First-principles data

Within r²SCAN, InGa3PBi3 (Pmm2) is found to have a DOS near EF (about ±0.2 eV) of 0.096 states/eV per atom.

Within r²SCAN, Ti6C (P-31m) (constrained to the Sc6C lattice) is found to have a DOS near EF (about ±0.2 eV) of 1.073 states/eV per atom, a second-order elastic constant C11 of 30.96 GPa, a second-order elastic constant C12 of 17.39 GPa, a second-order elastic constant C13 of -33.64 GPa, a second-order elastic constant C33 of 2.53 GPa and a second-order elastic constant C44 of 18.42 GPa.